Simulation summary

With r²SCAN, we obtain for InGa3AlP5 [R3m] (+2.25% biaxial strain in the (0001) plane, other dimensions held) a calculated min. direct gap of 1.392 eV. With GGA-PBEsol, we obtain for Mn3Si [Fm-3m] (remark: doubtful; without LO-TO splitting) an ω_max(Γ) of 367 cm⁻¹. Calculations on CdSbS2Br [C2/m] with r²SCAN yield a calculated min. direct gap of 1.866 eV. Calculations on Y2NiSiS6 [P4/mmm] with GGA-PBEsol yield a DOS within ~0.2 eV of EF of 0.364 states/eV per atom. Calculations on ordered MgS0.625Se0.375 [P3m1] with PBE+D3(BJ) yield a formation energy of -1.4 eV/atom. With GGA-PBEsol, we obtain for PtNi7Ge7Si [Cm] ((001) plane strained biaxially by +0.8%) a volume per atom of 13 A^3/atom. Calculations on In4AlN3As2 [R3m] with GGA-PBE yield a formation energy of 0.0 eV/atom. With MACE-MPA-0 (machine-learned potential), we obtain for RhIrO4 [Cmmm] a volume per atom of 11 A^3/atom. With LAK, we obtain for K2GeBr6 [Fm-3m] (remark: doubtful) a directional harmonic mean hole mass ⟨1/mh*⟩⁻¹ of 1.099 m0. With RPBE, we obtain for FePt2Ni4 [R-3m] (-2.4% biaxial strain in the (0001) plane) a DOS within ~0.2 eV of EF of 1.313 states/eV per atom, a spin polarization P close to the Fermi level of -72.52 % and a maximum site-projected spin moment of 2.846 μ_B. Calculations on Ge2Si [Imm2] (under an applied pressure of 2 GPa) with LDA yield a lowest zone-centre optic mode frequency (negative when imaginary) of 87.77 cm⁻¹. Calculations on Pr2Ni3Sn6 [I4mm] with GGA-PBE yield an a of 4.455 Å and a c of 25.61 Å. Calculations on YScN2 [P4/mmm] (+1.6% [110] uniaxial strain, lateral dimensions fixed) with PET-MAD-S 1.6 (machine-learned potential) (remark: without LO-TO splitting) yield an ω_max(Γ) of 513 cm⁻¹. With WC, we obtain for FeCoB2 [Amm2] a magnetization M of 0.2 μ_B/atom. Calculations on AlPN2 [R3m] with GGA-PBEsol yield a D_calc of 3.461 g/cm^3, an average nearest-neighbor distance ⟨dNN⟩ of 1.824 Å, an a of 3.269 Å, a c of 13.38 Å and a mean first-shell distance ⟨R⟩ for the P site of 1.741 Å. Calculations on BaFe12B6 [R-3m] with GGA-PBE yield a formation energy of -0.2 eV/atom.